HSE06-D3(BJ)//r²SCAN+rVV10 gives the etch step (*N)SiF3 + PF3(g) → *N(PF2) + SiF4(g) (PF3 breaking the last Si-N back bond; once the site has reacted with 2 HF) on β-Si3N4(0001) surface with 6.0 NH2 groups and 6.0 NH groups per nm² (cell area 1.50 nm²) (remark: not checked against measurements; a better way to the gas may need less) a desorption energy of the gas-phase product of 0.26 eV.